Computed values

Compound	Symmetry	experiment	Theory	Remark	Result
TiAl(101)/ZrO2(−111) (baddeleyite structure) stack	-	-	r2SCAN+rVV10 with HSE06 band edges	-	electron barrier 1.20 eV
HgI2/ZrNCl bilayer	-	-	r2SCAN+rVV10	-	binding energy 9.11 meV/Å²; spacing 3.51 Å; interface dipole 0.0413 eV
P63/mmc BaAgSb(0001) on P63/mmc MoTe2(0001)	-	-	r2SCAN+rVV10	-	work of separation 0.559 J/m²; shortest distance across 3.44 Å; interface dipole -2.29 eV
Fm-3m Pt(111) on a P-3m1 SrMg2Bi2(0001) substrate	-	-	r2SCAN+rVV10 with HSE06 band edges	this method failed a lab check: a barrier's change between two metals on one substrate	electron barrier 0.445 eV
film of Fm-3m VN(100) on Fm-3m CaS(100)	-	-	r2SCAN+rVV10	this method failed a lab check: work of separation	work of separation 0.574 J/m²
film of P42/mnm MgF2(101) on P-3m1 CaMg2Bi2(0001), fit 2	-	-	r2SCAN+rVV10	-	work of separation 0.627 J/m²; shortest distance across 2.03 Å; interface dipole -0.345 eV
film of Fm-3m HfC(100) on Fm-3m ZrN(100)	-	-	r2SCAN+rVV10	-	work of separation 4.25 J/m²; shortest distance across 2.26 Å; contact potential 1.96 eV
film of Pm-3m Ni3Si(110) on P63/mmc PtSn(10-10)	-	-	r2SCAN+rVV10	-	work of separation 3.09 J/m²; shortest distance across 2.45 Å; contact potential -0.0403 eV
PrPd2As2	I4/mmm	-	r2SCAN meta-GGA	-	density 8.68 g/cm³; energy above competing phases 28 meV/atom; states at Fermi level 0.28 per eV per atom
film of Pm-3n Mo3Ga(111) on P21/m V2O5(001)	-	-	r2SCAN+rVV10	-	shortest distance across 1.90 Å; interface dipole -3.18 eV
WSSe/ZrSSe bilayer	-	-	r2SCAN+rVV10 with HSE06 band edges	-	electron barrier from the lower sheet into the upper 1.58 eV
TaGa	Cmcm	-	r2SCAN meta-GGA	-	formation energy -0.27 eV/atom
Fe2P-type Pd2Si	-	density 9.59 g/cm³	r2SCAN meta-GGA	-	density 9.45 g/cm³; energy above competing phases -102 meV/atom; cohesive energy 4.97 eV/atom; states at Fermi level 0.19 per eV per atom
PtGa2 on ZnTe(001)	-	-	r2SCAN meta-GGA	-	interface energy 0.754 J/m²
Cd-doped Cu at 400 K	-	-	r2SCAN meta-GGA	-	free energy of segregation to grain boundaries -0.536 eV; segregation energy at the deepest site -0.812 eV; volume added per dissolved atom 8.48 Å³
Fm-3m ZrN(100) on P63mc CdSe(11-20)	-	-	r2SCAN+rVV10 with HSE06 band edges	this method failed a lab check: a barrier's change between two metals on one substrate	electron barrier -0.265 eV; hole barrier 1.72 eV
film of Fm-3m Cu(100) on I41/amd TiO2(112)	-	-	r2SCAN+rVV10	-	shortest distance across 1.94 Å; interface dipole -0.839 eV
film of I41/amd NbBO4(110) on R-3c Al2O3(01-12)	-	-	r2SCAN+rVV10	-	work of separation 0.768 J/m²; shortest distance across 1.82 Å; interface dipole 1.25 eV
BaZnS2	Pnma	-	r2SCAN meta-GGA	-	volume 24.9 Å³/atom
film of P4/mmm MnIr(112) on Pm-3m TmMg(110)	-	-	r2SCAN+rVV10	-	work of separation 3.89 J/m²; shortest distance across 2.72 Å; contact potential 0.448 eV
Cu(111)/V2O5(001) (shcherbinaite type) stack	-	-	r2SCAN+rVV10 with HSE06 band edges	-	electron barrier 0.469 eV
Ir(111)/YF3(001) (β-YF3 type) stack	-	-	r2SCAN+rVV10 with HSE06 band edges	-	electron barrier 5.10 eV
Fm-3m NbC(100) on a Fm-3m MgO(100) substrate	-	-	r2SCAN+rVV10 with HSE06 band edges	this method failed a lab check: a barrier's change between two metals on one substrate	electron barrier 3.34 eV; hole barrier 3.35 eV
film of Fm-3m CaO(100) on P63/mmc LiNbO2(0001)	-	-	r2SCAN+rVV10 with HSE06 band edges	-	valence offset (film less substrate) -2.85 eV; conduction offset (film less substrate) 0.100 eV
Fm-3m Cu(111) on a P21/c LaVO4(011) substrate	-	-	r2SCAN+rVV10 with HSE06 band edges	this method failed a lab check: a barrier's change between two metals on one substrate	electron barrier 0.967 eV; hole barrier 4.15 eV
R-3m Al4C3(0001) on Fd-3m Ge(111), fit 2	-	-	r2SCAN+rVV10 with HSE06 band edges	-	valence offset (film less substrate) -1.66 eV; conduction offset (film less substrate) -0.189 eV
ML phosphorene on a TiTe2 electrode	-	-	r2SCAN+rVV10	-	unrelaxed work of separation 0.298 J/m²; spacing 3.55 Å; work function of the contact 5.02 eV; change of vacuum level on adding the sheet 0.0142 eV
PbI2/PtSeTe bilayer	-	-	r2SCAN+rVV10	-	binding energy 10.7 meV/Å²; spacing 3.81 Å; interface dipole -0.0476 eV
MgWRh2	Fm-3m	-	r2SCAN meta-GGA	-	formation energy -0.14 eV/atom
Fm-3m TiN(100) on an I41/amd Mg2NF(001) substrate, fit 2	-	-	r2SCAN+rVV10 with HSE06 band edges	this method failed a lab check: a barrier's change between two metals on one substrate	electron barrier 0.844 eV; hole barrier 2.83 eV
P63/mmc AlTi4N3(0001) on a P4/nmm ThOTe(001) substrate, fit 2	-	-	r2SCAN+rVV10 with HSE06 band edges	this method failed a lab check: a barrier's change between two metals on one substrate	electron barrier -0.247 eV; hole barrier 0.789 eV
MoFeP	Pnma	-	r2SCAN meta-GGA	the magnetic order is undecided	largest atomic moment 0.44 μB; magnetisation 0.00 T; size of the spin polarisation at Fermi level 0.00 %; lead of parallel spins over the best other order -4 meV per magnetic atom